DFT results

crystal & system & theory & remark & result \\
\hline
an N vacancy near the interface of Si3N4 on GaN(1-100) & 5.2 Å into the amorphous Si3N4 from interface 2, at a site bonded to 3 Si & r2SCAN & one site in one model; a metastable level in HSE06; its rebonding leaves an atom further out short of a bond; the same calculation in HSE06 missed its lab check & ε(+3/+2) − E_VBM, GaN 2.20 eV; ε(+2/+1) − E_VBM, GaN 1.69 eV \\
C on Ga's site with added H near the interface of Al2O3 on GaN(0001) & 1.3 Å deep in GaN, interface 1, Ga-face (0001) GaN/Al2O3 & r2SCAN & one site in one model; a metastable level in HSE06; the passivant doesn't stay bonded at the defect; its depth differs with its charge; the same calculation in HSE06 missed its lab check & ε(+2/+1) − E_VBM, GaN 1.75 eV \\
an O vacancy near the interface of HfO2 on GaN(0001) & 3.3 Å into the amorphous HfO2 from interface 1, the Ga face, (0001), of GaN against HfO2, at a site bonded to 4 Hf & HSE06 & one site in one model; one charge is only metastable; the glass itself may hold the carrier; not converged with the cell's size; this method missed its lab check & ε(0/-1) − E_VBM, GaN 3.94 eV; distance below the GaN CBM of the Fermi level at which charge states 0 and -1 have equal formation energy -0.73 eV; Fermi level above the amorphous HfO2 VBM at which charge states 0 and -1 have equal formation energy 4.83 eV; trap depth below the conduction band of amorphous HfO2, 0/-1 transition 0.73 eV; ε(-1/-2) − E_VBM, GaN 3.58 eV; distance below the GaN CBM of the Fermi level at which charge states -1 and -2 have equal formation energy -0.37 eV \\
N vacancy near the heterointerface of Al0.5Ga0.5N grown pseudomorphically on GaN(0001) & 6.1 Å inside Al0.5Ga0.5N, measured from interface 1 with the Ga-polar (0001) face of GaN, bonded to 2 Al and 2 Ga & HISS & one site in one model; the same calculation in HSE06 missed its lab check & ε(+3/+1) − E_VBM, GaN 0.99 eV; ε(+1/0) − E_VBM, GaN 3.80 eV \\
interstitial O near the Al2SiO5/GaN(0001) interface & at 4.6 Å from interface 2 into amorphous Al2SiO5 (GaN (000-1), N face, against Al2SiO5), q = 0: bonded to 2 Al + 1 O, q = -2: bonded to 2 Al & r2SCAN & one site in one model; a metastable level in HSE06; includes a wider rearrangement of the stack; the defect moves or rebonds away from this site; its depth differs with its charge; the same calculation in HSE06 missed its lab check & ε(-1/-2) − E_VBM, GaN 0.43 eV \\
V_Ga near the interface of pseudomorphic Al0.25Ga0.75N on GaN(0001) & 4.2 Å into the Al0.25Ga0.75N from interface 1, the Ga face, (0001), of GaN against Al0.25Ga0.75N & HSE06 & one site in one model; the defect moves or rebonds away from this site; this method missed its lab check & ε(+4/+3) − E_VBM, GaN 0.07 eV; ε(+3/0) − E_VBM, GaN 0.81 eV \\
V_O–F complex near the SiO2/GaN(1-100) interface & at a depth of 0.7 Å in amorphous SiO2 from interface 1 & TASK & one site in one model; one charge is only metastable; the same calculation in HSE06 missed its lab check & ε(+1/0) − E_VBM, GaN 3.13 eV \\